| formula | case | theory | remark | reactive adsorption energy from the gas (negative if exothermic) [eV] |
|---|---|---|---|---|
| HBr adsorbed on hydroxylated bixbyite In2O3(111), with 3.4 bridging OH per nm² | coverage 0.56 per nm², reacted: split into Br (on In) and H (on O), 1 Br-H bond opened | rev-vdW-DF2//r²SCAN+rVV10 | not checked against measurements; other products may be lower | -1.83 |